Calculated properties

SnAgPd4 [C2/m] by PET-OMAD-S (machine-learned potential) (remark: without LO-TO splitting) => top optical phonon 203 cm⁻¹